Formula	Symmetry	System	Method	Result
CdSnPAs	I212121	Sb(As) center, 1 in 8	HISS	computed widest gap in the density of states around EF 1.094 eV; computed energy of the lowest unoccupied state relative to the highest occupied state 1.094 eV
YAlO3	Pnma	Fe(Al) center, 1 in 8	r²SCANh	computed widest gap in the density of states around EF 3.427 eV; computed energy of the lowest unoccupied state relative to the highest occupied state 3.427 eV; net magnetic moment of the simulation cell (spin only) 5 μ_B; maximum local spin moment 4.109 μ_B